clean m-HfO₂(-111), surface O atom (bonded to 2 Hf, and to Si of the adsorbate; 0.1 Å above the adsorbate-free surface's top heavy atom) beside reacted SiH3(NiPr2) (split into C6H16NSi (on O) and H (on Hf)), surface coverage 0.76 nm⁻² by r²SCAN on r²SCAN+rVV10 geometries (remark: other products may be lower) → O Bader charge (ground state) -1.50 e, final-state Bader charge of O, including the core-hole charge -0.89 e